Simulation summary

1. Ca2CuF2O10Te4 (#2): r2SCAN+U number of electrons in occupied 3d states per Cu atom 9.2, centroid of the occupied Cu 3d PDOS (E_VBM = 0) -3.31 eV, number of electrons in occupied 5s states per Te atom 1.3, centroid of the occupied Te 5s PDOS (E_VBM = 0) -7.99 eV, number of electrons in occupied 5p states per Te atom 1.9, centroid of the occupied Te 5p PDOS (E_VBM = 0) -4.01 eV
2. LiZnAsO4 (R3): DFT (r2SCAN) incompressibility 79 GPa